Calculations on a neutral As vacancy in Y8SbAs3Te4 (space group R-3m) (32-atom cell, from the pure elements) with r2SCAN+SOC (remark: doubtful: it includes the strain energy of another functional's geometry) yield a formation energy E_f of 4.67 eV.
With DFT (PBEsol), we obtain for a (11-20)-oriented rhombohedral RbScS2 surface (space group R-3m) (slab thickness = 5.7 Å) an E_surf of 0.64 J/m².
With HISS+SOC, we obtain for a neutral Se-on-Hf antisite (next to 2 S and 4 Se) in a sheet of HfSSe (36-atom cell) a calculated largest energy gap near the Fermi level of 2.059 eV and a calculated energy gap between occupied and unoccupied states of 2.059 eV.
With DFT (r2SCAN), we obtain for MgAgCuIn (space group F-43m) a lattice parameter along the a axis of 6.508 Å.
With WC, we obtain for the (11-20) surface of NaLiO2 (space group P63/mmc) (8.2 Å film) an ionisation energy of 3.35 eV.
Calculations on the Ag_{Ru} defect in rutile ruthenium dioxide (1 out of 8) with WC yield a density of states N(E) averaged over approximately EF ± 0.4 eV of 0.552 states/eV per atom.
With hybrid DFT (HSE06), we obtain for SrAu3Si2 (space group P-1) a density of states N(E) averaged over approximately EF ± 0.4 eV of 0.317 states/eV per atom.
Calculations on a (100)-oriented tetragonal TaFe2Pt surface (space group I-4m2) (slab thickness = 5.6 Å) with DFT (PBEsol) yield a net magnetic moment μ of 1.08 μB per atom.
Calculations on trigonal TaMoN2 (space group P-3m1) with hybrid DFT (HSE06) yield a density of states N(E) averaged over approximately EF ± 0.2 eV of 0.331 states/eV per atom and a mean Fermi velocity ⟨vF⟩ of 7.263 10⁵ m/s.
With EAM (force field), we obtain for a (110)-oriented tetragonal MgZr3Ti2 surface (space group P4/mmm) (slab thickness = 4.3 Å) an E_surf of 1.47 J/m².
Calculations on the Cl_{O} defect (next to 1 Ni and 3 Sc) in rhombohedral CaSc4NiO8 (space group R3m) (1 out of 16) with PBEsol+DMFT yield a maximum dynamically screened moment of a d shell in the paramagnetic state of 1.877 μ_B and a maximum instantaneous local moment of a d shell of 1.915 μ_B.
Calculations on the Se_{Br} defect in rhombohedral KSrBr3 (space group R-3) (x_Se = 16.7%) with DFT (PBEsol) yield a net spin magnetisation per cell of 1 μ_B and a maximum site-projected spin moment of 0.730 μ_B.
With DFT (PBEsol), we obtain for a (001)-oriented orthorhombic MgGa surface (space group Cmcm) (slab thickness = 10.3 Å) a WF of 4.16 eV.
Calculations on a 2D slab of rhombohedral HfSeH2 (space group R-3m) (layer number N = 1) with HSE12s+SOC yield an average electron effective mass of 0.88 mₑ.
With hybrid DFT (HSE06), we obtain for a (001)-oriented cubic CaMnF6 surface (space group Fm-3m) (slab thickness = 4.0 Å) a net magnetic moment μ of 0.38 μB per atom.
With DFT (PBEsol), we obtain for the N_{O} defect (site 1 of 3) in β-ytterbium disilicate (x_N = 14.3%) a density of states N(E) averaged over approximately EF ± 0.4 eV of 2.830 states/eV per atom.
With DFT (PBEsol), we obtain for a (10-11)-oriented hexagonal ZrFe6Ge6 surface (space group P6/mmm) (slab thickness = 7.6 Å) (remark: not the ground state) a mean distance to the closest neighbouring atom of 2.440 Å, a film thickness measured between the outermost atomic centers of 6.439 Å and a shortest interatomic contact of 2.327 Å.
Calculations on a (110)-oriented tetragonal Sc3HfCu2 surface (space group P4mm) (slab thickness = 9.0 Å) with DFT (r2SCAN) yield a net magnetic moment μ of 0.19 μB per atom.
With DFT (r2SCAN), we obtain for the Ca_{i}⁰ defect in hexagonal CaPd2Sn (space group P63/mmc) (32-atom cell, chemical potentials of the pure elements) a formation energy E_f of 0.36 eV.
With DFT (r2SCAN), we obtain for a (110) slab of In2Te (thickness ≈ 12 Å, Ag substituted for the outermost In) (remark: doubtful) a WF of 4.40 eV.
With optB86b-vdW+U, we obtain for Ba2NiN2 (space group I4/mmm) a net magnetic moment μ of 0.40 μB per atom.
With hybrid DFT (HSE06), we obtain for the (10-10) face of hexagonal K2UF6 (potassium hexafluorouranate(IV)) (space group P-62m) (slab thickness = 11.3 Å) a net magnetic moment μ of 0.22 μB per atom.
Calculations on a (10-10)-oriented hexagonal Sc3Pd2In3 surface (space group P-62m) (slab thickness = 6.4 Å) with optB88-vdW yield a density of states N(E) averaged over approximately EF ± 0.2 eV of 0.932 states/eV per atom.
Calculations on the Hf_{Y} defect in tetragonal YRh2GaSi (space group P4/nmm) (1 out of 8) with HISS yield a density of states N(E) averaged over approximately EF ± 0.4 eV of 0.302 states/eV per atom.
Calculations on the (11-20) surface of Ni2AgCuIn2 (space group P3m1) (6.5 Å film) with DFT-LDA yield an E_surf of 1.40 J/m².
With r2SCAN+SOC, we obtain for the P_{i}⁰ defect in triclinic La6AsP2Te3 (space group P-1) (36-atom cell, chemical potentials of the pure elements) (remark: doubtful: it includes the strain energy of another functional's geometry) a formation energy E_f of 1.31 eV.
Calculations on a (010)-oriented orthorhombic SnSiGe2 surface (space group Pmc21) (H-capped slab of thickness 21.3 Å) with optB86b-vdW yield an electron affinity (EA) of 4.11 eV.
Calculations on a (11-20)-oriented rhombohedral RbNbCl6 surface (space group R-3) (slab thickness = 9.4 Å) with DFT-LDA yield an ionisation energy of 7.38 eV.
With DFT (PBEsol), we obtain for a (11-20)-oriented rhombohedral InAlSb2 surface (space group R3m) (slab thickness = 9.0 Å) an E_surf of 0.50 J/m².
With hybrid DFT (HSE06), we obtain for rhombohedral Mg8LaSb6 (space group R-3) a density of states N(E) averaged over approximately EF ± 0.4 eV of 0.180 states/eV per atom.
Calculations on the (110) surface of TaCu2Al (space group P4mm) (9.9 Å film) with HISS (remark: doubtful: it includes the strain energy of another functional's geometry) yield an E_surf of 2.14 J/m².
With DFT (r2SCAN), we obtain for a (10-10)-oriented trigonal La3Sb2S surface (space group P-3m1) (slab thickness = 15.3 Å) a density of states N(E) averaged over approximately EF ± 0.2 eV of 0.389 states/eV per atom.